{"formula": "N-decorated O vacancy near the interface of amorphous SiO2 on amorphous InGaZnO4 (interface model 2)", "case": "1.7 Å into the a-SiO2 from interface 1", "xc": "r²SCAN", "remark": "one site in one model; the same calculation in HSE06 missed its lab check", "thermodynamic transition level ε(+2/+1) relative to the valence band maximum of amorphous InGaZnO4 [eV]": 0.15, "thermodynamic transition level ε(+1/0) relative to the valence band maximum of amorphous InGaZnO4 [eV]": 0.44}
{"formula": "N_O near the a-Al2O3/a-InGaZnO4 interface", "case": "2.5 Å into the a-InGaZnO4 from interface 1", "xc": "HISS", "remark": "one site in one model; a nearby site is lower; a lower state of another sort isn't counted; includes a wider rearrangement of the stack; its depth differs with its charge; the same calculation in HSE06 missed its lab check", "thermodynamic transition level ε(+3/+2) relative to the valence band maximum of amorphous InGaZnO4 [eV]": 2.13}